YRhAs [I4₁md] was studied in LDA, where its DOS near E_F (about ±0.4 eV) equals 0.523 states/eV per atom.

Within PBE, ZrTaGe₂Si₂ [P2] (2/2 SL) is found to have a DOS near E_F (about ±0.4 eV) of 0.288 states/eV per atom.

AlGaSb2 [C222] was studied in r2SCAN, where its DOS near E_F (about ±0.4 eV) equals 0.349 states/eV per atom.

CaF2-type CoSi₂ was studied in PBE, where its DOS near E_F (about ±0.4 eV) equals 0.349 states/eV per atom.

Within rSCAN, fcc Ir [Fm-3m] (remark: doubtful) is found to have a DOS near E_F (about ±0.4 eV) of 0.932 states/eV per atom.

Within PBE, MoWB₄ [P-3m1] (4/4 SL) is found to have a DOS near E_F (about ±0.4 eV) of 0.289 states/eV per atom.

Pd₂BiSn [P-6m2] was studied in WC, where its DOS near E_F (about ±0.4 eV) equals 0.468 states/eV per atom.

Within r2SCAN, CoNiAsP [P3m1] (3/3 SL) is found to have a DOS near E_F (about ±0.4 eV) of 0.544 states/eV per atom.

Within vdW-DF-cx, Ni₄SiGe₃ [Pm] is found to have a DOS near E_F (about ±0.4 eV) of 0.314 states/eV per atom.

1T-TiSe₂ was studied in r2SCAN, where its DOS near E_F (about ±0.4 eV) equals 0.258 states/eV per atom.

cubic perovskite BaPbO₃ was studied in PBE (remark: doubtful), where its DOS near E_F (about ±0.4 eV) equals 0.134 states/eV per atom.

Ga₂PSb [R3m] was studied in PBE, where its DOS near E_F (about ±0.4 eV) equals 0.068 states/eV per atom.

Within rev-vdW-DF2, TiNbTa₂Si₈ [C222] (1/1 SL) is found to have a DOS near E_F (about ±0.4 eV) of 0.323 states/eV per atom.

LiCdB2 [P-3m1] (4 + 4 superlattice) was studied in PBEsol, where its DOS near E_F (about ±0.4 eV) equals 0.182 states/eV per atom.

Within PBEsol, Pd₂AgSn [Fm-3m] is found to have a DOS near E_F (about ±0.4 eV) of 0.387 states/eV per atom.

Li₂F [P-3m1] was studied in SCAN, where its DOS near E_F (about ±0.4 eV) equals 0.122 states/eV per atom.